First-principles data

ZnCdSn4O6 (Pm) by DFT (r2SCAN) -> direction-averaged hole mass m_h (harmonic mean) 1.397 mₑ
C8H6BrN3O2 (P-1), -2.4% biaxial strain in the (001) plane by r²SCAN+D3(BJ) (remark: doubtful) -> direction-averaged hole mass m_h (harmonic mean) 3.067 mₑ
LaGaN2 (P3121), -3.6% uniaxial strain along [0001], other dimensions held by TASK -> direction-averaged hole mass m_h (harmonic mean) 1.330 mₑ
CO2 (P42/mnm), at 1.5 GPa by HSE06+D3 (remark: doubtful: two programs disagree under rVV10) -> direction-averaged hole mass m_h (harmonic mean) 2.470 mₑ
CuBS2 (P21, No. 4), +1.5% uniaxial strain along [001] by DFT-LDA -> direction-averaged hole mass m_h (harmonic mean) 1.675 mₑ
C8H6IN (P-1, No. 2) by rVV10 -> direction-averaged hole mass m_h (harmonic mean) 1.599 mₑ, G_VRH 4.34 GPa, Hill-averaged Young's modulus 11.65 GPa, Poisson's ratio (Voigt–Reuss–Hill average) 0.341
Mg2Pb3Se3S2 (Imm2, No. 44), +0.75% uniaxial strain along [100] by DFT (r2SCAN) -> direction-averaged hole mass m_h (harmonic mean) 0.302 mₑ, strain energy 0.330 meV/atom, uniaxial stress σ (positive in tension) 0.585 GPa
Ba3Sc2Cu2O5S2 (I4/mmm), +0.5% biaxial strain in the (110) plane by DFT (PBEsol) -> direction-averaged hole mass m_h (harmonic mean) 1.164 mₑ, strain energy 0.345 meV/atom, average in-plane stress (tensile positive) 0.870 GPa
C22H14N2O2S (C2/c, No. 15), +0.8% biaxial strain in the (100) plane by r²SCAN+D3(BJ) (remark: doubtful) -> direction-averaged hole mass m_h (harmonic mean) 7.093 mₑ
Mg3N2 (magnesium nitride) (P-3m1, No. 164), -3% biaxial strain in the (11-20) plane by TM -> direction-averaged hole mass m_h (harmonic mean) 0.431 mₑ, strain energy 14.01 meV/atom, average in-plane stress (tensile positive) -6.633 GPa
C4H6Cl10Ge4 (P-1, No. 2) by mBJ -> direction-averaged hole mass m_h (harmonic mean) 2.946 mₑ
InAl3P4 (Amm2, No. 38), on the lattice of GaAl3P4 by MVS -> direction-averaged hole mass m_h (harmonic mean) 0.372 mₑ
AgRa2ReO6 (Fm-3m, No. 225) by MS-PBEl (remark: doubtful) -> direction-averaged hole mass m_h (harmonic mean) 0.679 mₑ
Al2GeS (I-42d, No. 122), at 2 GPa by DFT (PBEsol) -> direction-averaged hole mass m_h (harmonic mean) 0.528 mₑ, median ħω of optical transitions 3.658 eV
Mn3Mg3Se2Te4 (Cm, No. 8) by DFT (PBEsol) -> direction-averaged hole mass m_h (harmonic mean) 0.352 mₑ, largest single-site spin moment (m_max) 4.283 μ_B
Bi7O5F11 (C2) by DFT (r2SCAN) (remark: doubtful) -> direction-averaged hole mass m_h (harmonic mean) 5.499 mₑ
MnTiF6 (P-1) by hybrid DFT (HSE06) (remark: doubtful) -> direction-averaged hole mass m_h (harmonic mean) 1.622 mₑ
Zr3Pt2NiSi3 (P3m1, No. 156), on the lattice of Ti3Pt2NiSi3 by DFT (PBEsol) -> direction-averaged hole mass m_h (harmonic mean) 1.369 mₑ, G_VRH 88.65 GPa, Hill-averaged Young's modulus 239.6 GPa, elastic stiffness constant C11 383.2 GPa, elastic stiffness constant C12 212.8 GPa
Si3Ge7 (I-4m2, No. 119) by DFT-LDA -> direction-averaged hole mass m_h (harmonic mean) 0.093 mₑ
BaGe3Te4 (Pm) by DFT (r2SCAN) -> direction-averaged hole mass m_h (harmonic mean) 0.357 mₑ
N (P63/mmc) by HSE06+D3 (remark: doubtful) -> direction-averaged hole mass m_h (harmonic mean) 3.273 mₑ
ZnSnSSe (P63mc, No. 186), +0.5% biaxial strain in the (0001) plane by GLLB-SC -> direction-averaged hole mass m_h (harmonic mean) 0.651 mₑ
ScAlTa2O8 (I-4, No. 82) by DFT (r2SCAN) -> direction-averaged hole mass m_h (harmonic mean) 1.458 mₑ
InGaP2 (P3m1, No. 156), +1.5% biaxial strain in the (0001) plane by GLLB-SC -> direction-averaged hole mass m_h (harmonic mean) 0.234 mₑ
Cd6Zn2Se5Te3 (P3m1) by DFT (r2SCAN) -> direction-averaged hole mass m_h (harmonic mean) 0.312 mₑ
AgMgPS2O2 (C2, No. 5) by DFT (r2SCAN) -> direction-averaged hole mass m_h (harmonic mean) 1.248 mₑ
Ca3HfMn2O9 (P-3m1, No. 164) by rSCAN -> direction-averaged hole mass m_h (harmonic mean) 1.280 mₑ, largest single-site spin moment (m_max) 2.705 μ_B
CaAg2SnSe4 (I-42m, No. 121), on the lattice of CaAg2SnS4 by mBJ -> direction-averaged hole mass m_h (harmonic mean) 0.583 mₑ
YAlCO (R-3m, No. 166), -1.6% uniaxial strain along [11-20] by MS0 -> direction-averaged hole mass m_h (harmonic mean) 0.437 mₑ
CuGaSi2O6 (R3) by DFT (r2SCAN) (remark: doubtful) -> direction-averaged hole mass m_h (harmonic mean) 4.572 mₑ
C9H7N5 (P-1) by rVV10 (remark: doubtful) -> direction-averaged hole mass m_h (harmonic mean) 4.166 mₑ
Pb4SSe2Te (Cccm, No. 66) by mTASK (remark: doubtful) -> direction-averaged hole mass m_h (harmonic mean) 0.142 mₑ